Relaxed structures from a DFT study of N2H4 adsorbed on Ru(0001) precovered with 2.0 CH2CHCHCH2 per nm²

They can include metastable forms and reference structures, such as a clean host or a free molecule. Learned potentials proposed many of the starting structures, and made any amorphous part.

A slab (C8H16N2Ru64), relaxed in rev-vdW-DF2 with the first 32 atoms held:
90
Lattice="10.8425 0 0 -5.4212 9.3898 0 0 0 22.5" pbc="T T F"
Ru 0 1.565 6
Ru 2.711 1.565 6
Ru 5.421 1.565 6
Ru 8.132 1.565 6
Ru -1.355 3.912 6
Ru 1.355 3.912 6
Ru 4.066 3.912 6
Ru 6.777 3.912 6
Ru -2.711 6.26 6
Ru 0 6.26 6
Ru 2.711 6.26 6
Ru 5.421 6.26 6
Ru -4.066 8.607 6
Ru -1.355 8.607 6
Ru 1.355 8.607 6
Ru 4.066 8.607 6
Ru 1.355 0.783 8.138
Ru 4.066 0.783 8.138
Ru 6.777 0.783 8.138
Ru 9.487 0.783 8.138
Ru 0 3.13 8.138
Ru 2.711 3.13 8.138
Ru 5.421 3.13 8.138
Ru 8.132 3.13 8.138
Ru -1.355 5.477 8.138
Ru 1.355 5.477 8.138
Ru 4.066 5.477 8.138
Ru 6.777 5.477 8.138
Ru -2.711 7.825 8.138
Ru 0 7.825 8.138
Ru 2.711 7.825 8.138
Ru 5.421 7.825 8.138
Ru 0.004 1.549 10.244
Ru 2.706 1.573 10.276
Ru 5.43 1.573 10.274
Ru 8.134 1.563 10.254
Ru -1.363 3.913 10.259
Ru 1.372 3.919 10.267
Ru 4.072 3.899 10.272
Ru 6.779 3.906 10.273
Ru -2.702 6.264 10.263
Ru 0.006 6.255 10.271
Ru 2.712 6.26 10.268
Ru 5.431 6.27 10.259
Ru -4.058 8.604 10.271
Ru -1.365 8.597 10.263
Ru 1.362 8.606 10.274
Ru 4.071 8.594 10.279
Ru 1.391 0.782 12.346
Ru 6.8 0.823 12.299
Ru 9.482 0.78 12.319
Ru -0.002 3.158 12.333
Ru -1.363 5.513 12.311
Ru 1.325 5.48 12.311
Ru 6.796 5.47 12.346
Ru -2.751 7.798 12.31
Ru 5.452 7.851 12.345
Ru 4.083 0.758 12.351
Ru 2.665 3.089 12.371
Ru 5.441 3.114 12.361
Ru 8.136 3.132 12.386
Ru 4.05 5.448 12.373
Ru -0.012 7.833 12.371
Ru 2.691 7.837 12.395
C 1.464 2.241 14.216
C 5.426 4.806 14.155
C -1.078 2.357 14.313
C 4.112 6.959 14.315
H 1.393 1.131 14.429
H 9.756 1.229 14.354
H 6.386 5.367 14.377
H 5.085 7.528 14.38
N 4.451 0.297 14.475
C 0.208 2.967 14.473
C 8.492 3.024 14.53
C 4.202 5.535 14.49
N -0.459 8.308 14.478
H 5.501 3.792 14.599
C 2.902 7.715 14.555
H 5.235 0.92 14.718
H -1.256 7.685 14.68
H 2.346 2.626 14.763
H 7.709 2.405 14.986
H 0.258 3.93 14.993
H -2.281 4.025 14.977
H 3.409 5.027 15.05
H 2.09 7.128 15.01
H 3.028 8.708 15.002
H 3.689 0.402 15.163
H 0.273 8.192 15.194

A slab (C8H16N2Ru64), relaxed in rev-vdW-DF2 with the first 32 atoms held:
90
Lattice="10.8425 0 0 -5.4212 9.3898 0 0 0 22.5" pbc="T T F"
Ru 0 1.565 6
Ru 2.711 1.565 6
Ru 5.421 1.565 6
Ru 8.132 1.565 6
Ru -1.355 3.912 6
Ru 1.355 3.912 6
Ru 4.066 3.912 6
Ru 6.777 3.912 6
Ru -2.711 6.26 6
Ru 0 6.26 6
Ru 2.711 6.26 6
Ru 5.421 6.26 6
Ru -4.066 8.607 6
Ru -1.355 8.607 6
Ru 1.355 8.607 6
Ru 4.066 8.607 6
Ru 1.355 0.783 8.138
Ru 4.066 0.783 8.138
Ru 6.777 0.783 8.138
Ru 9.487 0.783 8.138
Ru 0 3.13 8.138
Ru 2.711 3.13 8.138
Ru 5.421 3.13 8.138
Ru 8.132 3.13 8.138
Ru -1.355 5.477 8.138
Ru 1.355 5.477 8.138
Ru 4.066 5.477 8.138
Ru 6.777 5.477 8.138
Ru -2.711 7.825 8.138
Ru 0 7.825 8.138
Ru 2.711 7.825 8.138
Ru 5.421 7.825 8.138
Ru 0.002 1.561 10.261
Ru 2.716 1.561 10.278
Ru 5.435 1.564 10.278
Ru 8.133 1.564 10.276
Ru -1.339 3.916 10.254
Ru 1.367 3.9 10.262
Ru 4.061 3.918 10.284
Ru 6.777 3.91 10.255
Ru 5.419 6.249 10.266
Ru -2.71 6.258 10.267
Ru 0.004 6.258 10.283
Ru 2.723 6.257 10.278
Ru -4.061 8.602 10.255
Ru -1.343 8.599 10.268
Ru 1.361 8.602 10.278
Ru 4.066 8.611 10.254
Ru 4.046 0.76 12.316
Ru 9.506 0.813 12.328
Ru 0.013 3.131 12.297
Ru 2.724 3.132 12.321
Ru 5.371 3.116 12.348
Ru -1.367 5.497 12.333
Ru 4.058 5.453 12.343
Ru 6.81 5.481 12.346
Ru -2.67 7.832 12.315
Ru -0.023 7.821 12.32
Ru 2.712 7.809 12.341
Ru 1.375 0.794 12.392
Ru 6.761 0.752 12.398
Ru 8.179 3.133 12.387
Ru 1.348 5.46 12.39
Ru 5.44 7.786 12.378
C 7.917 4.567 14.178
C 4.154 7.237 14.171
C 0.003 0.028 14.31
C 6.677 2.367 14.268
H 5.697 2.949 14.321
H 9.857 0.572 14.356
H 6.934 5.117 14.353
H 3.192 7.797 14.376
C 7.873 3.143 14.493
C 5.366 7.988 14.49
C 1.177 0.815 14.571
C 6.575 0.959 14.563
N 1.24 5.482 14.582
H 4.119 6.225 14.619
H -2.114 5.126 14.671
H 0.721 4.637 14.847
H -0.303 6.715 14.825
H 5.597 0.606 14.907
H 1.019 1.839 14.923
H 2.176 5.364 14.99
H 1.126 7.429 14.989
H 2.019 0.305 15.051
H 7.418 0.518 15.11
H 8.666 2.709 15.111
H 6.166 7.504 15.06
N 0.609 6.593 15.306

A slab (C8H16N2Ru64), relaxed in rev-vdW-DF2 with the first 32 atoms held:
90
Lattice="10.8425 0 0 -5.4212 9.3898 0 0 0 22.5" pbc="T T F"
Ru 0 1.565 6
Ru 2.711 1.565 6
Ru 5.421 1.565 6
Ru 8.132 1.565 6
Ru -1.355 3.912 6
Ru 1.355 3.912 6
Ru 4.066 3.912 6
Ru 6.777 3.912 6
Ru -2.711 6.26 6
Ru 0 6.26 6
Ru 2.711 6.26 6
Ru 5.421 6.26 6
Ru -4.066 8.607 6
Ru -1.355 8.607 6
Ru 1.355 8.607 6
Ru 4.066 8.607 6
Ru 1.355 0.783 8.138
Ru 4.066 0.783 8.138
Ru 6.777 0.783 8.138
Ru 9.487 0.783 8.138
Ru 0 3.13 8.138
Ru 2.711 3.13 8.138
Ru 5.421 3.13 8.138
Ru 8.132 3.13 8.138
Ru -1.355 5.477 8.138
Ru 1.355 5.477 8.138
Ru 4.066 5.477 8.138
Ru 6.777 5.477 8.138
Ru -2.711 7.825 8.138
Ru 0 7.825 8.138
Ru 2.711 7.825 8.138
Ru 5.421 7.825 8.138
Ru 4.062 3.891 10.233
Ru 2.722 6.264 10.249
Ru 0.014 1.572 10.257
Ru 2.707 1.561 10.292
Ru 5.427 1.568 10.272
Ru 8.133 1.565 10.258
Ru -1.348 3.907 10.258
Ru 1.368 3.922 10.298
Ru 6.781 3.905 10.274
Ru -2.704 6.251 10.265
Ru 0.013 6.253 10.291
Ru 5.425 6.26 10.279
Ru -4.063 8.614 10.267
Ru -1.354 8.607 10.258
Ru 1.365 8.605 10.264
Ru 4.063 8.601 10.271
Ru 6.78 0.796 12.295
Ru 0.011 3.149 12.318
Ru 2.71 3.124 12.348
Ru 5.428 3.124 12.333
Ru -1.387 5.504 12.31
Ru 6.798 5.509 12.313
Ru -2.743 7.775 12.296
Ru 2.673 7.836 12.326
Ru 5.456 7.825 12.338
Ru 1.358 0.761 12.352
Ru 4.069 0.766 12.356
Ru 9.468 0.75 12.376
Ru 8.12 3.151 12.397
Ru 1.32 5.489 12.448
Ru 4.075 5.477 12.38
Ru -0.022 7.868 12.357
C -0.077 0.175 14.185
C 3.89 4.136 14.176
C -1.347 2.356 14.315
H 0.888 0.734 14.388
H -0.354 2.883 14.353
H 3.015 3.439 14.36
C 2.304 6.103 14.44
N 4.46 0.317 14.486
C 9.553 0.928 14.496
C 3.656 5.543 14.47
N -0.503 8.317 14.49
C 8.333 3.167 14.574
H 4.808 3.696 14.608
C 1.102 5.331 14.6
H -1.343 7.723 14.611
H 5.406 8.559 14.639
H 5.277 0.91 14.696
H 2.261 7.186 14.664
H -2.334 4.184 14.935
H 1.209 4.313 14.985
H 0.207 5.832 14.98
H 4.422 6.098 15.02
H 8.746 0.44 15.053
H 7.488 2.666 15.063
H 3.721 0.462 15.19
H 0.162 8.152 15.262

A slab (C8H16N2Ru64), relaxed in rev-vdW-DF2 with the first 32 atoms held:
90
Lattice="10.8425 0 0 -5.4212 9.3898 0 0 0 22.5" pbc="T T F"
Ru 0 1.565 6
Ru 2.711 1.565 6
Ru 5.421 1.565 6
Ru 8.132 1.565 6
Ru -1.355 3.912 6
Ru 1.355 3.912 6
Ru 4.066 3.912 6
Ru 6.777 3.912 6
Ru -2.711 6.26 6
Ru 0 6.26 6
Ru 2.711 6.26 6
Ru 5.421 6.26 6
Ru -4.066 8.607 6
Ru -1.355 8.607 6
Ru 1.355 8.607 6
Ru 4.066 8.607 6
Ru 1.355 0.783 8.138
Ru 4.066 0.783 8.138
Ru 6.777 0.783 8.138
Ru 9.487 0.783 8.138
Ru 0 3.13 8.138
Ru 2.711 3.13 8.138
Ru 5.421 3.13 8.138
Ru 8.132 3.13 8.138
Ru -1.355 5.477 8.138
Ru 1.355 5.477 8.138
Ru 4.066 5.477 8.138
Ru 6.777 5.477 8.138
Ru -2.711 7.825 8.138
Ru 0 7.825 8.138
Ru 2.711 7.825 8.138
Ru 5.421 7.825 8.138
Ru 1.368 3.904 10.239
Ru 0 1.56 10.277
Ru 2.717 1.565 10.283
Ru 5.431 1.557 10.279
Ru 8.127 1.566 10.265
Ru -1.36 3.904 10.273
Ru 4.064 3.913 10.275
Ru 6.791 3.915 10.262
Ru 5.421 6.241 10.267
Ru -2.702 6.262 10.27
Ru 0.016 6.256 10.251
Ru 2.717 6.256 10.264
Ru -4.071 8.609 10.272
Ru -1.335 8.61 10.266
Ru 1.358 8.606 10.262
Ru 4.076 8.601 10.258
Ru 4.076 0.789 12.315
Ru 6.767 0.772 12.338
Ru -0.007 3.138 12.338
Ru 2.723 3.125 12.337
Ru 8.139 3.157 12.312
Ru -1.406 5.468 12.349
Ru 4.087 5.496 12.313
Ru 6.789 5.5 12.313
Ru -2.713 7.823 12.296
Ru 2.713 7.828 12.333
Ru 5.441 7.762 12.344
Ru 1.388 0.769 12.386
Ru 9.462 0.812 12.39
Ru 5.433 3.145 12.38
Ru 1.388 5.472 12.396
Ru -0.041 7.837 12.409
C 1.171 4.091 14.158
C 2.919 9.302 14.167
H 0.205 3.514 14.33
H -1.081 5.654 14.336
C -0.117 6.257 14.286
H 2.918 8.179 14.346
H 5.401 8.158 14.323
C 5.437 9.294 14.275
C 1.305 0.495 14.546
C 9.6 0.57 14.5
C 1.098 5.506 14.502
H 7.44 0.352 14.634
N 5.436 3.193 14.57
H 2.016 3.538 14.607
C -0.252 7.664 14.571
H 7.367 2.827 14.847
H 5.045 2.307 14.912
H 4.778 3.93 14.854
H -1.236 7.994 14.917
H -3.338 9.195 14.89
H 6.965 4.372 15.032
H 1.301 1.446 15.09
H 9.592 1.482 15.106
H 1.896 5.956 15.101
H 0.578 8.135 15.109
N 6.67 3.427 15.326
